Simulation summary

Formula & Symmetry & Method & Remark & Mean electronic relative permittivity & Long-wavelength refractive index (mean over directions) \\
\hline
BaCdAsF & P4/nmm & DFT (PBEsol) & doubtful & 8.546 & 2.923 \\